1. B₂Al₄N₃As₃ (space group P3m1): r2SCAN near-Fermi-level density of states (DOS, window half-width ≈ 0.4 eV) 0.181 states/eV per atom
2. AlIr₇ (space group Fm3̄m): WC near-Fermi-level density of states (DOS, window half-width ≈ 0.2 eV) 0.772 states/eV per atom
3. PtTi₈ (space group I4/mmm): SCAN+rVV10 near-Fermi-level density of states (DOS, window half-width ≈ 0.2 eV) 1.683 states/eV per atom
4. ordered AlP₀.₅As₀.₅ (space group P4̄m2): PBEsol E − E(I4̄2d ordering) 3.817 meV/atom
5. Ni8Zn5HgGe2 (space group Cmmm), +2.4% biaxial strain in the (001) plane: PBEsol near-Fermi-level density of states (DOS, window half-width ≈ 0.4 eV) 0.486 states/eV per atom, energy difference ΔE with respect to the unstrained lattice 5.088 meV/atom, average in-plane stress (tensile positive) 3.621 GPa
6. ZrSnSe2S2 (space group P-4), +1.6% biaxial strain in the (110) plane: PBEsol cell volume per atom 29.5 A^3/atom
7. Lu2Zr2S7 (space group Fd-3m): SevenNet-0 (machine-learned potential) (remark: without LO-TO splitting) highest phonon wavenumber at q = 0 (without LO–TO splitting) 376 1/cm
8. HoSeH (space group P6̄m2): r2SCAN (remark: not the ground state) total magnetic moment per atom 1.32 Bohr magnetons per atom